Simulation summary

* Cu2LuYTe4 (P2/m, monoclinic): DFT-PBEsol K_0 48 GPa